DFT results

[transition-state theory on ωB97M-V//r2SCAN+rVV10] OH-terminated α-cristobalite SiO₂(101), 4.9 single SiOH/nm², reaction O-Ni(dmap)* + H2O → O-Ni(OH)* + Hdmap (co-reactant's ligand exchange; following O-H* + Ni(dmap)2 → O-Ni(dmap)* + Hdmap; the grafted Ni is bonded to one O of the surface; dmap = 1-dimethylamino-2-propoxo), 1.63 nm² supercell (remark: r2SCAN+rVV10 missed its lab check on barriers; a higher saddle may lie on the way; the products lie above the transition state; the reference surface isn't in its lowest form; the reference surface relaxed to a lower form): log10 of the rate in s⁻¹ per unoccupied site for gas-phase reactant at 1 Torr crossing the barrier at 200 °C = 4.5, log10 of the rate in s⁻¹ per unoccupied site for gas-phase reactant at 1 Torr crossing the barrier at 300 °C = 4.0, log10 of the rate in s⁻¹ per unoccupied site for gas-phase reactant at 1 Torr crossing the barrier at 400 °C = 3.7, log10[k(100 °C)/s⁻¹], starting from the adsorbed state = 7.2, log10[k(200 °C)/s⁻¹], starting from the adsorbed state = 8.4, log10[k(300 °C)/s⁻¹], starting from the adsorbed state = 9.1